formula  case  theory  remark  C_Q(¹⁷O) [MHz]
amorphous 1:3:2 indium-gallium-zinc oxide  O atom (bonded to 2 In, 1 Ga and 1 Zn; 2.69 Å from the defect) at interstitial H (charge -1; as a hydroxyl; nearest metals Zn at 2.4 Å, In at 2.7 Å, Ga at 2.7 Å, Zn at 2.7 Å and In at 2.8 Å)  HSE06 on r2SCAN geometries  such values missed their lab check; a learned potential made the glass; metals trap two of the electrons, and in HSE06 such forms are almost never as stable as charge +1; includes a lasting rearrangement of the glass; the sign means little, as η is near 1  3.23